Computed values

* amorphous InGaZnO4 (cooled at 270 K/ps), O atom (bonded to 2 In, 1 Ga and 1 Zn; 2.44 Å from the defect) at interstitial H (charge -1; as H on metal; nearest metals Ga at 1.7 Å, Zn at 1.8 Å, Zn at 2.6 Å, In at 3.0 Å and Ga at 3.1 Å): r2SCAN meta-GGA (remark: not checked against measurements; a learned potential made the glass; usually not the lowest form at this charge; without the cell's charged background, about 0.2 eV higher per unit of positive charge; with the core hole its sign may differ) initial-state O 1s core-level shift (CLS) from the mean O binding energy in the defect-free film 0.33 eV, O 1s binding energy shift in the initial-state approximation, relative to the same atom without the defect -0.43 eV